DFT results

Formula & Case & Functional & Remark & Result \\
\hline
reaction H2* → 2 H* on Al/Cu-terminated η2-CuAl(001) (axes b < c < a) & - & rev-vdW-DF2 & - & breaking H–H bond length in the transition state 0.97 angstrom; magnitude of the TS imaginary frequency with the slab atoms held fixed 569 cm⁻¹; q$_{Bader}$(ads) at the TS -0.63 e; zero-point energy contribution to the forward activation barrier -0.06 eV \\
reaction H2* → 2 H* on Al-terminated Al3Ti(110) precovered with 8.6 CH3 per nm² & cell cross-section 1.4 nm^2 & rev-vdW-DF2 & the layer has a lower arrangement that the search missed; the layer rearranges into a lower form than its reference; the layer is metastable; the saddle is mainly another motion than the bond's breaking; DFT didn't follow the whole path & breaking H–H bond length in the transition state 0.77 angstrom; magnitude of the TS imaginary frequency with the slab atoms held fixed 297 cm⁻¹; zero-point energy contribution to the forward activation barrier 0.05 eV \\